Task: estimate the r²SCAN result for MgTa3B8 (P6/mmm).
Answer: density of states at the Fermi level with spin-orbit coupling 0.24 per eV per atom and cohesive energy including spin-orbit coupling 6.75 eV atom⁻¹

Q: What does r²SCAN give for PuULa2N4 (#10)?
A: The density of states at the Fermi level with spin-orbit coupling is 0.47 per eV per atom.